DFT results

According to PBE, MnFe2Ni3 in Pmma (+1.5% uniaxial strain along [001]) has a magnetic moment of 1.57 μB/atom.
According to PBE, a 2D sheet of FeTe (lattice parameters set to FeSe values) has a magnetic moment of 0.95 μB/atom.
According to PBEsol, LaVO₃ in No. 167 (+3% [112̄0]/[11̄00] shear strain) has a magnetic moment of 0.40 μB/atom.
According to PBE, BaCaRu2O6 in P4/mmm (remark: doubtful) has a magnetic moment of 0.38 μB/atom.
According to PBE, V2Mn3CoGa2 in R3m (remark: doubtful) has a magnetic moment of 0.23 μB/atom.
At the PBE+U level, a 2D sheet of NiFI shows a magnetic moment of 0.67 μB/atom.
At the WC level, A15 V3Ga in Pm-3n (spins ferromagnetic) shows a magnetic moment of 0.24 μB/atom.
At the PBE level, Mn₂PI in No. 166 (remark: not the ground state) shows a magnetic moment of 1.34 μB/atom.
According to PBE, CaMnBi₂ in No. 129 (+1.5% [110]/[001] shear strain) (remark: not the ground state) has a magnetic moment of 0.93 μB/atom.
At the mBJ level, MnO₂ in No. 102 (+1% uniaxial deformation along [110], cell otherwise fixed) shows a magnetic moment of 0.00 μB/atom.
At the PBEsol level, TiIn₃O₆ in No. 146 (+3.6% [112̄0] uniaxial strain) shows a magnetic moment of 0.04 μB/atom.
At the PBE+D3(BJ) level, Ti2VS2Se4 in P3m1 (+0.75% uniaxial strain along [1-100]) shows a magnetic moment of 0.11 μB/atom.